DFT results

Calculations on Sn3Ge5Si2O20 (P2) with r²SCAN with the gap of HSE06, with independent particles yield a max. principal optical refractive index extrapolated to zero photon energy of 1.93 and a Wemple–DiDomenico oscillator energy of 11.2 eV.
With r²SCAN+rVV10, we obtain for Lu3Au3Bi4 (I-43d) a calculated VBM–CBM gap of 0.46 eV.
Calculations on rhombohedral MnZnF6 (R-3) (temperature: 300) with Boltzmann equation in PET-OMat, on a structure that the potential relaxed and DFT didn't yield an orientationally averaged κph at T = 300 K from the BTE with MLIP force constants of 4.04 W/m-K, a largest principal value of the lattice thermal conductivity tensor at 300 K (machine learning interatomic potential, phonon BTE) of 4.99 W/m-K, a phonon thermal conductivity κph in the direction where it is lowest, from the Boltzmann equation with an ML potential at 300 K of 3.56 W/m-K, a κL,max/κL,min at 300 K (MLIP, BTE) of 1.40, an isotropic average of κl at 300 K in the absence of isotopic disorder (MLFF-based Boltzmann transport calculation) of 4.04 W/m-K and an average phonon broadening relative to mode frequency at 300 K from the BTE with a machine-learning force field of 3.47 %.
With r²SCAN+D3, we obtain for Sr2ZnTaO6 (R-3) a net magnetic moment μ of 0.10 μ_B/atom.
With r²SCAN+U, we obtain for rhombohedral MoO2H (R3m) a theoretical density of 5.10 g/cm^3 and a formation energy with respect to competing phases of 37 meV atom⁻¹.
Calculations on a tetragonal TaBP2O9(112) slab (I-4c2) with r²SCAN yield an E_surf of 1.17 J/m².
With Boltzmann equation in PET-MAD, on a structure that the potential relaxed and DFT didn't, we obtain for hexagonal triberyllium dinitride (P6_3/mmc) (temperature: 300, grain: 20) an orientationally averaged lattice thermal conductivity κ_lat with grain-boundary scattering (d = 20 nm, T = 300 K, ML potential, BTE) of 9.99 W/m-K.
With r²SCAN, we obtain for tetragonal Au4Cu9Sr (I4/mcm) a ΔHf of -0.10 eV per atom.